{"compound": "a-InGaZnO4", "system": "O atom (bonded to 2 In, 1 Ga and 1 Zn; 3.19 Å from the defect) at an O vacancy holding one H (charge +1; as H on metal; the missing O was bonded to 3 In and 1 Ga; nearest metals In at 2.1 Å, In at 2.2 Å, Ga at 2.3 Å, In at 2.3 Å and Ga at 3.3 Å)", "method": "LAK on r2SCAN geometries", "remark": "such values missed their lab check; a learned potential made the glass", "quadrupole coupling C_Q of ¹⁷O [MHz]": -1.50}